We ran DFT (r2SCAN) on an O atom (bonded to 2 In and 1 Zn; to 3 In and 1 Zn without the defect; 2.62 Å from the defect) at an O vacancy holding one H (charge -1; as H on metal; the missing O was bonded to 3 In and 1 Zn; nearest metals Zn at 1.8 Å, In at 1.9 Å, Zn at 2.0 Å, In at 2.8 Å and In at 3.7 Å) in indium zinc oxide (amorphous, 1 In per 3 Zn) (remark: not checked against measurements; a learned potential made the glass; it may ionize in a larger cell; metals trap two of the electrons, and in HSE06 such forms are almost never as stable as charge +1; includes a lasting rearrangement of the glass; without the cell's charged background, about 0.2 eV higher per unit of positive charge; with the core hole its sign may differ) and found that its O 1s binding energy shift in the initial-state approximation, relative to the O mean in the pristine film is -0.31 eV and its initial-state O 1s core-level shift (CLS) from the same atom's binding energy in the pristine structure is -0.40 eV.
When an O atom (bonded to 3 Ga; 3.44 Å from the defect) at interstitial H (charge -1; as H on metal; nearest metals Zn at 1.7 Å, Zn at 1.7 Å, Ga at 2.6 Å, Ga at 3.1 Å and In at 3.3 Å) in amorphous phase of In-Ga-Zn-O with 1:4:1 cation stoichiometry is calculated with DFT (r2SCAN) (remark: not checked against measurements; a learned potential made the glass; usually not the lowest form at this charge; without the cell's charged background, about 0.2 eV higher per unit of positive charge; with the core hole its sign may differ), the O 1s binding energy shift in the initial-state approximation, relative to the O mean in the pristine film is 0.55 eV and the initial-state O 1s core-level shift (CLS) from the same atom's binding energy in the pristine structure is 0.06 eV.
When an O atom (bonded to 1 In and 3 Zn; to 2 In and 3 Zn without the defect; 2.81 Å from the defect) at an O vacancy (charge +2; the missing O was bonded to 1 In and 3 Zn; nearest metals Zn at 1.8 Å, Zn at 2.0 Å, In at 2.7 Å, Zn at 2.7 Å and In at 3.3 Å) in amorphous In-Zn oxide (In:Zn = 2:1) is calculated with DFT (r2SCAN) (remark: not checked against measurements; a learned potential made the glass; without the cell's charged background, about 0.2 eV higher per unit of positive charge; with the core hole its sign may differ), the O 1s binding energy shift in the initial-state approximation, relative to the O mean in the pristine film is 0.50 eV and the initial-state O 1s core-level shift (CLS) from the same atom's binding energy in the pristine structure is 0.61 eV.
We ran DFT (r2SCAN) on an O atom (bonded to 3 Ga; 3.64 Å from the defect) at interstitial H (charge -1; as a hydroxyl; nearest metals Zn at 2.5 Å, Ga at 2.5 Å, Zn at 2.5 Å, Ga at 2.6 Å and Ga at 3.0 Å) in gallium zinc oxide (amorphous, 1 Ga per 1 Zn) (remark: not checked against measurements; a learned potential made the glass; metals trap two of the electrons; includes a lasting rearrangement of the glass; without the cell's charged background, about 0.2 eV higher per unit of positive charge; with the core hole its sign may differ) and found that its O 1s binding energy shift in the initial-state approximation, relative to the O mean in the pristine film is 0.20 eV and its initial-state O 1s core-level shift (CLS) from the same atom's binding energy in the pristine structure is 0.05 eV.
When an O atom (bonded to 3 Ga; 3.61 Å from the defect) at interstitial H (charge +1; as a hydroxyl; nearest metals Ga at 2.4 Å, Ga at 2.5 Å, Ga at 2.9 Å, Ga at 3.1 Å and Zn at 3.3 Å) in gallium zinc oxide (amorphous, 5 Ga per 1 Zn) is calculated with DFT (r2SCAN) (remark: not checked against measurements; a learned potential made the glass; without the cell's charged background, about 0.2 eV higher per unit of positive charge; with the core hole its sign may differ), the O 1s binding energy shift in the initial-state approximation, relative to the O mean in the pristine film is 0.12 eV and the initial-state O 1s core-level shift (CLS) from the same atom's binding energy in the pristine structure is -0.03 eV.
We ran DFT (r2SCAN) on an O atom (of a hydroxyl; neighbours In at 2.15 Å (which has 5 O), In at 2.38 Å (4 O); H at 0.968 Å; 0.97 Å from the defect) at interstitial H (charge -1; as a hydroxyl; nearest metals In at 2.8 Å, In at 2.8 Å, In at 3.0 Å, In at 3.0 Å and In at 3.2 Å) in amorphous In-Ga oxide (In:Ga = 2:1) (remark: not checked against measurements; a learned potential made the glass; metals trap two of the electrons, and in HSE06 such forms are almost never as stable as charge +1; includes a lasting rearrangement of the glass; without the cell's charged background, about 0.2 eV higher per unit of positive charge; with the core hole its sign may differ) and found that its O 1s binding energy shift in the initial-state approximation, relative to the O mean in the pristine film is 0.00 eV and its initial-state O 1s core-level shift (CLS) from the same atom's binding energy in the pristine structure is -0.22 eV.
We ran DFT (r2SCAN) on an O atom (bonded to 2 In and 1 Zn; to 2 In and 2 Zn without the defect; 3.21 Å from the defect) at an O vacancy holding two H (charge +2; as one H on metal and a hydroxyl; the missing O was bonded to 2 In and 1 Zn; nearest metals Zn at 1.8 Å, In at 2.2 Å, In at 2.5 Å, In at 3.4 Å and In at 3.4 Å) in indium zinc oxide (amorphous, 5 In per 1 Zn) (remark: not checked against measurements; a learned potential made the glass; without the cell's charged background, about 0.2 eV higher per unit of positive charge; with the core hole its sign may differ) and found that its O 1s binding energy shift in the initial-state approximation, relative to the O mean in the pristine film is 0.13 eV and its initial-state O 1s core-level shift (CLS) from the same atom's binding energy in the pristine structure is 0.45 eV.
We ran DFT (r2SCAN) on an O atom (bonded to 3 In and 1 Zn; 2.77 Å from the defect) at interstitial H (charge -1; as H on metal; nearest metals Zn at 1.6 Å, In at 2.0 Å, Zn at 2.4 Å, Zn at 2.6 Å and Zn at 3.2 Å) in amorphous phase of In-Ga-Zn-O with 5:1:6 cation stoichiometry (remark: not checked against measurements; a learned potential made the glass; usually not the lowest form at this charge; includes a lasting rearrangement of the glass; without the cell's charged background, about 0.2 eV higher per unit of positive charge; with the core hole its sign may differ) and found that its O 1s binding energy shift in the initial-state approximation, relative to the O mean in the pristine film is 0.17 eV and its initial-state O 1s core-level shift (CLS) from the same atom's binding energy in the pristine structure is -0.01 eV.
We ran DFT (r2SCAN) on an O atom (bonded to 3 Ga; 2.79 Å from the defect) at interstitial H (charge +1; as a hydroxyl; nearest metals Ga at 2.3 Å, Ga at 2.3 Å, Ga at 2.5 Å, Ga at 2.5 Å and Ga at 3.1 Å) in amorphous Ga₂O₃ (a-Ga₂O₃) (remark: not checked against measurements; a learned potential made the glass; without the cell's charged background, about 0.2 eV higher per unit of positive charge; with the core hole its sign may differ) and found that its O 1s binding energy shift in the initial-state approximation, relative to the O mean in the pristine film is -0.11 eV and its initial-state O 1s core-level shift (CLS) from the same atom's binding energy in the pristine structure is -0.15 eV.
When an O atom (bonded to 1 In and 3 Zn; 3.32 Å from the defect) at interstitial H (charge +1; as a hydroxyl; nearest metals Ga at 2.5 Å, In at 2.5 Å, Ga at 2.8 Å, Zn at 2.9 Å and In at 2.9 Å) in amorphous phase of In-Ga-Zn-O with 2:1:3 cation stoichiometry is calculated with DFT (r2SCAN) (remark: not checked against measurements; a learned potential made the glass; without the cell's charged background, about 0.2 eV higher per unit of positive charge; with the core hole its sign may differ), the O 1s binding energy shift in the initial-state approximation, relative to the O mean in the pristine film is 0.23 eV and the initial-state O 1s core-level shift (CLS) from the same atom's binding energy in the pristine structure is 0.15 eV.
We ran DFT (r2SCAN) on an O atom (bonded to 1 Ga and 3 Zn; 3.58 Å from the defect) at an O vacancy (charge +2; the missing O was bonded to 1 Ga and 3 Zn; nearest metals Zn at 2.0 Å, Zn at 2.4 Å, Zn at 2.6 Å, Ga at 2.6 Å and Zn at 3.0 Å) in gallium zinc oxide (amorphous, 1 Ga per 5 Zn) (remark: not checked against measurements; a learned potential made the glass; without the cell's charged background, about 0.2 eV higher per unit of positive charge; with the core hole its sign may differ) and found that its O 1s binding energy shift in the initial-state approximation, relative to the O mean in the pristine film is 0.56 eV and its initial-state O 1s core-level shift (CLS) from the same atom's binding energy in the pristine structure is 0.44 eV.
When an O atom (bonded to 2 In and 1 Ga; 2.51 Å from the defect) at an O vacancy with one H 3.6 Å away (charge -1; as H on metal; the missing O was bonded to 3 In; the metals nearest to the vacant site are Ga at 1.7 Å, In at 1.7 Å, In at 2.3 Å, In at 3.1 Å and In at 3.1 Å) in amorphous phase of In-Ga-Zn-O with 3:1:1 cation stoichiometry is calculated with DFT (r2SCAN) (remark: not checked against measurements; a learned potential made the glass; it may ionize in a larger cell; metals trap two of the electrons, and in HSE06 such forms are almost never as stable as charge +1; without the cell's charged background, about 0.2 eV higher per unit of positive charge; with the core hole its sign may differ), the O 1s binding energy shift in the initial-state approximation, relative to the O mean in the pristine film is -0.12 eV and the initial-state O 1s core-level shift (CLS) from the same atom's binding energy in the pristine structure is 0.06 eV.
We ran DFT (r2SCAN) on an O atom (bonded to 3 In and 1 Zn; 3.56 Å from the defect) at an O vacancy with one H 2.7 Å away (charge -1; as H on metal; the missing O was bonded to 1 In, 1 Ga and 1 Zn; the metals nearest to the vacant site are Zn at 1.8 Å, In at 1.8 Å, In at 2.8 Å, In at 2.9 Å and Ga at 3.1 Å) in amorphous In-Ga-Zn oxide (In:Ga:Zn = 4:2:3) (remark: not checked against measurements; a learned potential made the glass; metals trap two of the electrons, and in HSE06 such forms are almost never as stable as charge +1; without the cell's charged background, about 0.2 eV higher per unit of positive charge; with the core hole its sign may differ) and found that its O 1s binding energy shift in the initial-state approximation, relative to the O mean in the pristine film is -0.02 eV and its initial-state O 1s core-level shift (CLS) from the same atom's binding energy in the pristine structure is -0.25 eV.
We ran DFT (r2SCAN) on an O atom (bonded to 1 In and 3 Zn; 3.60 Å from the defect) at interstitial H (charge +1; as a hydroxyl; nearest metals Zn at 2.2 Å, Zn at 2.4 Å, Zn at 2.4 Å, Zn at 2.7 Å and In at 2.7 Å) in indium zinc oxide (amorphous, 1 In per 5 Zn) (remark: not checked against measurements; a learned potential made the glass; includes a lasting rearrangement of the glass; without the cell's charged background, about 0.2 eV higher per unit of positive charge; with the core hole its sign may differ) and found that its O 1s binding energy shift in the initial-state approximation, relative to the O mean in the pristine film is 0.30 eV and its initial-state O 1s core-level shift (CLS) from the same atom's binding energy in the pristine structure is 0.23 eV.
We ran DFT (r2SCAN) on an O atom (bonded to 2 In and 1 Ga; 3.44 Å from the defect) at an O vacancy (charge 0; the missing O was bonded to 1 In and 2 Ga; nearest metals Ga at 1.5 Å, In at 1.9 Å, Ga at 2.4 Å, In at 3.2 Å and Ga at 3.6 Å) in indium gallium oxide (amorphous, 1 In per 2 Ga) (remark: not checked against measurements; a learned potential made the glass; with the core hole its sign may differ) and found that its O 1s binding energy shift in the initial-state approximation, relative to the O mean in the pristine film is -0.19 eV and its initial-state O 1s core-level shift (CLS) from the same atom's binding energy in the pristine structure is -0.09 eV.
We ran DFT (r2SCAN) on an O atom (bonded to 1 In and 2 Ga; 2.81 Å from the defect) at an O vacancy holding one H (charge +1; as H on metal; the missing O was bonded to 1 In, 2 Ga and 1 Zn; nearest metals Ga at 2.0 Å, Zn at 2.1 Å, In at 2.3 Å, Ga at 2.4 Å and Ga at 3.4 Å) in amorphous phase of In-Ga-Zn-O with 2:3:1 cation stoichiometry (remark: not checked against measurements; a learned potential made the glass; includes a lasting rearrangement of the glass; without the cell's charged background, about 0.2 eV higher per unit of positive charge; with the core hole its sign may differ) and found that its O 1s binding energy shift in the initial-state approximation, relative to the O mean in the pristine film is 0.20 eV and its initial-state O 1s core-level shift (CLS) from the same atom's binding energy in the pristine structure is -0.03 eV.